{"formula": "pristine GaAs(110)", "case": "F atom (bonded to Ga of the surface) of reacted F2 (split into F (on As) and F (on Ga)), adsorbed at an areal density of 0.74/nm²", "xc": "PBEsol ΔSCF on r²SCAN+rVV10 geometries", "remark": "its lab check passed, but had no case like this; other products may be lower", "EB(F 1s) (adsorbate-free surface E_vac = 0, calibrated to one experimental line) [eV]": 688.19}
{"formula": "Si0.5Ge0.5(100) with OH and H coadsorbed at the Si and Ge sites, respectively, of every dimer, on alternate sides of the row", "case": "F atom (bonded to Si of the surface; F-surface Si 1.61 Å; one of 2 alike) of reacted ClF3 (split into Cl (on Si) and 3 × F (on Si)), adsorbed at an areal density of 0.82/nm²", "xc": "PBEsol ΔSCF on r²SCAN+rVV10 geometries", "remark": "one random arrangement of the alloy; other products may be lower", "EB(F 1s) (adsorbate-free surface E_vac = 0, calibrated to one experimental line) [eV]": 689.43}
{"formula": "AlN(10-10), with one F on each top Al and one H on each top N", "case": "surface F atom (bonded to Si of the adsorbate; accepting an H bond from N; 0.9 Å above the adsorbate-free surface's top heavy atom) beside reacted SiH2Cl2 (split into ClFH2Si (with F from the slab, with no bond to the surface) and Cl (on Al)), adsorbed at an areal density of 1.08/nm²", "xc": "HSE06 ΔSCF on r²SCAN+rVV10 geometries", "remark": "its lab check passed, but had no case like this; other products may be lower", "EB(F 1s) (adsorbate-free surface E_vac = 0, calibrated to one experimental line) [eV]": 692.87}
{"formula": "aminated monoclinic HfO2(001), with 3.8 bridging NH2 and 3.8 bridging OH per nm²", "case": "F atom (bonded to 2 Hf of the surface) of reacted hexafluorobutadiene (split into C4F5 (on O) and F (on Hf)), coverage 0.95 per nm²", "xc": "PBEsol ΔSCF on r²SCAN+rVV10 geometries", "remark": "its lab check passed, but had no case like this; the surface is metastable, as it has a lower form; other products may be lower", "EB(F 1s) (adsorbate-free surface E_vac = 0, calibrated to one experimental line) [eV]": 689.40}
{"formula": "fully Cl-covered Si(111) (one terminal Cl per top Si)", "case": "F atom (bonded to Si of the surface; F-surface Si 1.61 Å) of reacted XeF2 (split into Xe (with no bond to the surface) and 2 × F (on Si)), adsorbed at an areal density of 0.87/nm²", "xc": "r²SCAN ΔSCF on r²SCAN+rVV10 geometries", "remark": "its lab check passed, but had no case like this; other products may be lower", "EB(F 1s) (adsorbate-free surface E_vac = 0, calibrated to one experimental line) [eV]": 690.42}
{"formula": "a-Al2O3/a-InGaZnO4 stack", "case": "added F atom (bonded to 1 Al at 1.81 Å and 1 Ga at 1.91 Å with an angle of 120°; 0.9 Å into the amorphous Al2O3 from the interface) at an O vacancy with added F (charge +1; 0.9 Å into the amorphous Al2O3 from the interface) in a stack", "xc": "PBEsol ΔSCF on HSE06 geometries", "remark": "atoms' shifts narrowly missed their lab check; one small model of the interface; includes a wider rearrangement of the stack; atoms move off their sites", "core-level F 1s binding energy (on a scale that puts the mean O 1s line of the amorphous Al2O3 at 531 eV, calibrated to one measured line of each element) [eV]": 686.40}
{"formula": "pristine Ta(110)", "case": "F atom (bonded to C; one of 6 alike) of intact adsorbed hexafluoroacetylacetone (enol), adsorbed at an areal density of 0.81/nm²", "xc": "RPBE ΔSCF on r²SCAN+rVV10 geometries", "remark": "its lab check passed, but had no case like this", "F 1s BE (vs. EF, one-point calibration to experiment) [eV]": 687.65}
{"formula": "clean hexagonal La2O3(0001)", "case": "F atom (in F5Mo; bonded to Mo, and to 2 La of the surface; F-Mo 1.93 Å, F-surface La 2.84 to 2.87 Å; one of 2 alike) of reacted MoF6 (split into F5MoO (with O from the slab, on La) and F (on La)), adsorbed at an areal density of 0.83/nm²", "xc": "r²SCAN ΔSCF on r²SCAN+rVV10 geometries", "remark": "its lab check passed, but had no case like this; other products may be lower; a little less sure, as it converged slowly", "EB(F 1s) (adsorbate-free surface E_vac = 0, calibrated to one experimental line) [eV]": 690.88}
{"formula": "TiN(111) with NH adsorbed at 100% of the lattice positions that the next N atoms would occupy", "case": "F atom (bonded to Ti of the surface; accepting an H bond from N; one of 2 alike) of reacted SF6 (split into F4S (with no bond to the surface) and 2 × F (on Ti)), adsorbed at an areal density of 1.08/nm²", "xc": "PBEsol ΔSCF on r²SCAN+rVV10 geometries", "remark": "its lab check passed, but had no case like this; an idealized termination; other products may be lower", "F 1s BE (vs. EF, one-point calibration to experiment) [eV]": 684.02}
{"formula": "clean bixbyite In2O3(111) surface", "case": "F atom (bonded to 3 In of the surface) of reacted F2 (split into 2 × F (on In)), adsorbed at an areal density of 0.56/nm²", "xc": "PBEsol ΔSCF on r²SCAN+rVV10 geometries", "remark": "its lab check passed, but had no case like this; other products may be lower", "EB(F 1s) (adsorbate-free surface E_vac = 0, calibrated to one experimental line) [eV]": 690.39}
{"formula": "non-crystalline SiO2 on top of a single MoS2 monolayer", "case": "added F atom (bonded to 3 Mo at 2.17 to 2.21 Å; 1.9 Å into the monolayer MoS2 from the interface) at an S vacancy with added 2 F (charge +2; 1.2 Å into the monolayer MoS2 from the interface) in a stack", "xc": "HSE06 ΔSCF on HSE06+D3(BJ) geometries", "remark": "atoms' shifts narrowly missed their lab check; one small model of the interface", "F 1s binding energy referenced to the valence band maximum of monolayer MoS2, single-line calibrated [eV]": 685.54}
{"formula": "beta-Si3N4 (0001) (clean surface)", "case": "F atom (bonded to C; F-C 1.39 Å; one of 3 alike) of intact adsorbed hexafluorobutadiene, adsorbed at an areal density of 0.67/nm²", "xc": "HSE06 ΔSCF on r²SCAN+rVV10 geometries", "remark": "its lab check passed, but had no case like this; the surface is metastable, as it has a lower form; at best metastable, as a reacted form is lower", "EB(F 1s) (adsorbate-free surface E_vac = 0, calibrated to one experimental line) [eV]": 692.09}
{"formula": "(101) face of alpha-cristobalite SiO2 with 2.4 O-bound trimethylsilyl groups and 2.4 OH groups per square nanometre", "case": "F atom (in F3S; bonded to S; F-S 1.59 Å) of reacted SF4 (split into CH3F3S (with CH3 from the slab, with no bond to the surface) and F (on Si)), adsorbed at an areal density of 0.61/nm²", "xc": "HSE06 ΔSCF on r²SCAN+rVV10 geometries", "remark": "its lab check passed, but had no case like this; one of several forms of this termination; other products may be lower", "EB(F 1s) (adsorbate-free surface E_vac = 0, calibrated to one experimental line) [eV]": 692.40}
{"formula": "SiO2 on the polar faces of GaN", "case": "added F atom (bonded to 2 Ga at 1.93 to 1.95 Å with an angle of 145°; 0.2 Å into the GaN from the interface at the Ga face (0001) of GaN) at an N vacancy with added F (charge 0; 0.2 Å into the GaN from the interface at the Ga face (0001) of GaN) in a stack", "xc": "PBEsol ΔSCF on HSE06 geometries", "remark": "atoms' shifts narrowly missed their lab check; one small model of the interface", "F 1s line position on the binding-energy scale (GaN VBM at zero, calibrated to one measured line) [eV]": 684.11}
{"formula": "bare Co(0001)", "case": "F atom (in CF; bonded to C) of reacted CF2 (split into CF (on Co) and F (on Co)), coverage 1.19 per nm²", "xc": "PBEsol ΔSCF on r²SCAN+rVV10 geometries", "remark": "its lab check passed, but had no case like this; other products may be lower", "F 1s BE (vs. EF, one-point calibration to experiment) [eV]": 685.98}
{"formula": "bare Ge(100), with buckled dimers (p(2×2))", "case": "F atom (bonded to C; one of 6 alike) of intact adsorbed hexafluoroacetylacetone (enol), coverage 0.78 per nm²", "xc": "PBEsol ΔSCF on r²SCAN+rVV10 geometries", "remark": "its lab check passed, but had no case like this", "EB(F 1s) (adsorbate-free surface E_vac = 0, calibrated to one experimental line) [eV]": 692.19}
{"formula": "Si-face 4H-SiC(0001) with 1 ML of H in on-top sites", "case": "F atom (in HF, which has no bond to the surface; bonded to H; donating an H bond to F) of reacted F2 (split into F (on Si) and HF (with H from the slab, with no bond to the surface)), adsorbed at an areal density of 1.02/nm²", "xc": "HSE06 ΔSCF on r²SCAN+rVV10 geometries", "remark": "other products may be lower", "EB(F 1s) (adsorbate-free surface E_vac = 0, calibrated to one experimental line) [eV]": 691.49}
{"formula": "(0001) face of GaN with three quarters of its outermost gallium atoms bound to OH and the remainder to H2O", "case": "F atom (in F6Mo; bonded to Mo, and to Ga of the surface; one of 2 alike) of reacted MoF6 (turned into F6MoO (with O from the slab, on Ga)), adsorbed at an areal density of 0.95/nm²", "xc": "PBEsol ΔSCF on r²SCAN+rVV10 geometries", "remark": "its lab check passed, but had no case like this; the slab has an unscreened polarization field; the surface is metastable, as it has a lower form; the slab's own field lowers the top's lines by roughly 0.2 eV against the substrate's; other products may be lower", "EB(F 1s) (adsorbate-free surface E_vac = 0, calibrated to one experimental line) [eV]": 689.88}
{"formula": "ZrO2(-111) (monoclinic, hydroxylated, bridging OH at 4.5 nm⁻²)", "case": "F atom (bonded to Zr of the surface) of intact adsorbed ClF3, adsorbed at an areal density of 0.75/nm²", "xc": "PBEsol ΔSCF on r²SCAN+rVV10 geometries", "remark": "its lab check passed, but had no case like this; at best metastable, as a reacted form is lower", "EB(F 1s) (adsorbate-free surface E_vac = 0, calibrated to one experimental line) [eV]": 688.86}
{"formula": "fluorinated ZnO(10-10) (wurtzite) with F at 11.9 per nm²", "case": "F atom (bonded to Mo, and to 2 Zn of the surface) of intact adsorbed MoF6, adsorbed at an areal density of 0.75/nm²", "xc": "HSE06 ΔSCF on r²SCAN+rVV10 geometries", "remark": "its lab check passed, but had no case like this; the surface is metastable, as it has a lower form; partly dissociated, with a bond stretched by over 18%; at best metastable, as a reacted form is lower; a bond of the surface opens", "EB(F 1s) (adsorbate-free surface E_vac = 0, calibrated to one experimental line) [eV]": 692.36}